GGA-PBEsol predicts that Au3Cu4Si (P4/mmm) (at 3 GPa) has a density of states within about 0.2 eV of the Fermi level of 0.297 states/eV per atom.
r²SCAN predicts that Ba₂TlPCl₂ (#187) has a volume of 34.8 Å³ per atom.
HSE06+D3 gives ordered HfPtS₁.₅Se₂.₅ (#156) (uniaxial strain ε = +2% along [1-100]) a mean transverse strain of -0.556 %.
HSE12s gives Co2V2O7 (C2/c) a magnetic moment of 0.55 μB per atom.
DFT-LDA gives Zr₄PbCdC₂ (#187) (in the Zr₄GeCdC₂ lattice) a density of states within about 0.2 eV of the Fermi level of 0.535 states/eV per atom.
optB86b-vdW+SOC predicts that Pt4NiAg (P4/mmm) (spins ferromagnetic) has a calculated band gap of 0.00 eV.
GGA-PBEsol predicts that PtFeP₂ (#11) has a density of 10.06 g/cm³, a mean distance to the nearest neighbour of 2.252 Å, a lattice constant a of 5.284 Å, a lattice constant b of 3.448 Å, a lattice constant c of 5.671 Å and a β of the conventional cell of 91.30 °.
r²SCAN predicts that FeZn2Al6 (P-62m) (-0.5% biaxial strain in the (0001) plane) has a strain normal to the (0001) plane of 0.365 %.
HSE06+D3 gives C₁₈H₄Cl₄As₄S₄ (#2) (remark: doubtful: the cells may differ in a second way, such as a distortion that only some of them made, so their differences needn't come from the stated change) a calculated smallest direct gap of 1.590 eV.
rev-vdW-DF2 predicts that SnTaVS6 (P-31m) (remark: not the ground state) has a calculated band gap of 0.00 eV.
r2SCAN+D3(BJ) gives HfSnPtTe₆ (#156) a formation energy of -0.52 eV per atom.
HISS+SOC gives Ti3TaCd2C2 (P3m1) a calculated band gap of 0.00 eV.
r²SCAN gives C11b MoGe₂ (biaxially strained by +2.4% in the (100) plane, cell otherwise fixed) a mean distance to the nearest neighbour of 2.703 Å, a shortest distance from Mo to its first shell of neighbours of 2.730 Å and a longest distance from Mo to its first shell of neighbours of 2.850 Å.
vdW-DF-cx predicts that Ag₂AsPO₆ (#12) (remark: doubtful: it includes the strain energy of another functional's geometry) has a formation energy of -1.17 eV per atom.
GGA-PBEsol predicts that Cu₂HgSiS₄ (#121) (remark: without LO-TO splitting) has a highest zone-center phonon of 500 cm⁻¹.
GGA-PBEsol predicts that LaZn₂ (#74) (biaxial ε∥ = -0.75%, (010) plane) has a longest distance from Zn to its first shell of neighbours of 2.753 Å and a strain normal to the (010) plane of 0.670 %.
DFT-LDA gives Al₃N₂As (#36) (biaxially strained by +2.25% in the (001) plane, cell otherwise fixed) an electron effective mass of 0.33 electron masses.
PET-OMat-S (machine-learned potential) predicts that RuTiTaO₆ (#102) (remark: without LO-TO splitting) has a highest zone-center phonon of 785 cm⁻¹.
GGA-PBEsol gives FeGaO₄ (#14) (remark: not the ground state) a formation energy of -1.39 eV per atom.
In the lab, SiC (3C, F-43m) shows a smallest direct gap of 6.0 eV (298 K). RS-DDH gives 2H-SiC (P63mc) (started as wurtzite) a calculated smallest direct gap of 5.136 eV.
TPSSh predicts that YSc₄AlN₆ (#156) has a calculated smallest direct gap of 1.853 eV.
SG4 gives W₂Co₂NiRh (#5) (biaxially strained by +1.6% in the (001) plane, cell otherwise fixed) a density of states within about 0.2 eV of the Fermi level of 1.093 states/eV per atom.
Tersoff (force field) gives GeSi₅ (#164) a volume of 20.4 Å³ per atom.
r²SCAN gives ordered Ga₀.₇₅Al₀.₂₅P₀.₂₅Sb₀.₇₅ (#160) a lattice constant a of 4.237 Å, a lattice constant c of 41.42 Å, a density of 4.892 g/cm³ and a mean distance to the nearest neighbour of 2.546 Å.